Calculated properties

Q: What does G0W0@ωB97X-D3(BJ)//ωB97X-D3(BJ) give for gaseous HfCl4(NHMe2) (name: tetrachloro(dimethylamine)hafnium) (remark: not checked against measurements)?
A: The binding energy of occupied level 13 counted down from the HOMO, degenerate levels counted once is 17.1 eV, the binding energy of occupied level 14 counted down from the HOMO, degenerate levels counted once is 18.2 eV, the binding energy of occupied level 15 counted down from the HOMO, degenerate levels counted once is 22.4 eV, the binding energy of occupied level 16 counted down from the HOMO, degenerate levels counted once is 24.1 eV, the binding energy of occupied level 17 counted down from the HOMO, degenerate levels counted once is 24.1 eV and the binding energy of occupied level 18 counted down from the HOMO, degenerate levels counted once is 24.5 eV.

Q: What does r2SCAN give for interstitial K in Ga3AlP4 (P-43m) (an ordered alloy)?
A: The distance between K and its nearest neighbor Al in the +1 charge state is 2.63 angstrom.